DFT results

r2SCAN gives Ca5Pt3 (P63/mcm) a shortest Ca–Pt distance of 2.92 Å.
r2SCAN gives Nb21S8 (I4/m) a calculated energy band gap of 0.0 eV. When it is measured, the band gap is 0 eV (a metal, no gap).
r2SCAN predicts that Ca2CoAl4Ge2 (I4/mmm) has an optical reflectivity R at 450 nm of 42 %, an optical reflectivity R at 550 nm of 47 %, an optical reflectivity R at 633 nm of 45 % and an optical reflectivity R at 650 nm of 45 %.
r2SCAN predicts that Ni8Pt2Si (C2/m) has a μ_Pt of 0.25 Bohr magnetons.
r2SCAN predicts that Hf4O (Cmce) has a shortest Hf–O distance of 2.24 Å.
r2SCAN gives Ag3CeF7 (Cm) a B/G of 4.87, a speed of longitudinal sound waves of 3.21 km s⁻¹, a v_t of 1.29 km s⁻¹, an average sound velocity of 1.46 km s⁻¹, a Debye temperature of 172 K and an amorphous limit of the lattice thermal conductivity of 0.50 W/m-K.
r2SCAN gives LaIrSbO6 (P312) a B/G of 2.78, a speed of longitudinal sound waves of 5.47 km s⁻¹, a v_t of 2.70 km s⁻¹, an average sound velocity of 3.03 km s⁻¹, a Debye temperature of 374 K and an amorphous limit of the lattice thermal conductivity of 1.0 W/m-K.
r2SCAN predicts that As2Sc6Se3Sn (C2/m) has a V/N of 21 A^3/atom.
r2SCAN gives Fe2Sb (P4/nmm) a Fe 3d PDOS at E_F (states/eV/Fe atom) of 0.38, a Sb 5s PDOS at E_F (states/eV/Sb atom) of 0.031 and a Sb 5p PDOS at E_F (states/eV/Sb atom) of 0.32.
r2SCAN+rVV10 gives As2Ba (P21/c) a m_h* (∥ b) of 0.79 mₑ, an effective mass of holes at 4° to the c-axis of 0.84 mₑ and a m_h at 4° to the (100) plane normal of 1.6 mₑ.
r2SCAN predicts that Na4NpTa3N8 (R-3m) has a number of 2p electrons per nitrogen atom in filled states of 4.1 and a N 2p-band center vs. E_F (occupied states) of -3.80 eV.
r2SCAN predicts that W5RhIr4 (P4/mmm) has a W 5d PDOS at E_F (states/eV/W atom) of 0.46, a Rh 4d PDOS at E_F (states/eV/Rh atom) of 0.29 and an Ir 5d PDOS at E_F (states/eV/Ir atom) of 0.26.
r2SCAN predicts that ZrPdCuAl (P-3m1) has a plasma frequency of 3.63 eV, an rms electron group velocity at E_F of 3.95 ×10⁵ m/s, an electrical resistivity times electron MFP of 16.1 ×10⁻¹⁶ Ω m², a smallest principal plasma frequency of 2.13 eV, a maximum plasma frequency of 4.18 eV and a product of resistivity and electron mean free path along the most favourable axis of 12.5 ×10⁻¹⁶ Ω m².
r2SCAN gives Al5Ga6Mg (C2/m) (remark: metallic, and in good metals electrons carry most of the heat) a B/G of 4.70, a speed of longitudinal sound waves of 4.31 km s⁻¹, a v_t of 1.76 km s⁻¹, an average sound velocity of 1.99 km s⁻¹, a Debye temperature of 230 K and an amorphous limit of the lattice thermal conductivity of 0.66 W/m-K.
r2SCAN predicts that Al4Ba2GaGe3 (P-4m2) has an imaginary part of the interband dielectric function at 3 eV of 19 and an imaginary part of the interband dielectric function at 5 eV of 6.2.
r2SCAN predicts that O6PuTe2 (P21/c) has a CBM effective mass of 35.00 mₑ.
r2SCAN gives BiIn2Pd9 (P4/mmm) a D(E_F) of 0.56 per eV per atom.
r2SCAN predicts that Ag4Al (P213) has an imaginary part of the interband dielectric function at 3 eV of 7.5 and an imaginary part of the interband dielectric function at 5 eV of 3.6.
r2SCAN gives Ga3PdY2Zn4 (P-4m2) an absorption cross section per unit volume of a small sphere in water from 400 to 700 nm of 18 μm²/μm³ and an absorption cross section per unit volume of a small sphere in water from 700 to 1350 nm of 5.6 μm²/μm³.
r2SCAN predicts that H3KSn (P21/m) has a V/N of 19 A^3/atom.
r2SCAN gives Fe14GaGe (Cmmm) a mass density of 8.02 g/cc.
r2SCAN+rVV10 gives K2CdHfSe4 (P2/m) a CBM effective mass of 0.55 mₑ.
HSE06 predicts that AcLaN4Np (I4mm) has a calculated min. direct gap of 2.03 eV.
HSE06 predicts that BeKP (Pnma) has a calculated min. direct gap of 2.88 eV and a calculated fundamental gap including spin–orbit effects of 2.79 eV.
r2SCAN predicts that Be4K10O9 (P-1) has a VB1–VB2 splitting of 0.00 eV.
r2SCAN gives YMgAgGa (F-43m) an imaginary part of the interband dielectric function at 0.5 eV of 12, an imaginary part of the interband dielectric function at 0.75 eV of 13, an imaginary part of the interband dielectric function at 1 eV of 22, an imaginary part of the interband dielectric function at 1.25 eV of 28, an imaginary part of the interband dielectric function at 1.5 eV of 24 and an imaginary part of the interband dielectric function at 2 eV of 17.
HSE06 gives LaBiOSe2 (P4/nmm) a calculated energy band gap of 1.0 eV.
r2SCAN gives Er3Cu4Ge4 (Immm) a V_zz at the Cu nucleus of -1.72 ×10²¹ V/m², a η of the EFG at Cu of 0.73, a magnitude of the Cu quadrupole coupling constant of 9.15 MHz and a highest Cu NQR frequency of 4.97 MHz.
r2SCAN gives C2TaY (Pnma) a calculated energy band gap of 0.0 eV.
r2SCAN gives Au5Ba2Ga5 (Amm2) a real part of the relative permittivity at 633 nm of -4.0 and an Im(ε) at 633 nm of 25.
r2SCAN predicts that CrPd6V2 (Fmmm) has a ⟨q_Bader⟩(V) of 1.08 e, a ⟨q_Bader⟩(Cr) of 0.81 e and a ⟨q_Bader⟩(Pd) of -0.49 e.
r2SCAN predicts that Sc5GeSe5 (C2/m) has an unscreened free-carrier plasma energy ħω_p of 2.82 eV, a lowest of the three principal unscreened plasma energies of 2.57 eV, an energy of the lowest plasmon mode of 0.90 eV, a width of the transparency window above the plasmon of 0.16 eV, a solar energy absorption of an opaque layer of 66 % and a luminous transmittance of a 10 nm thick film of 47 %.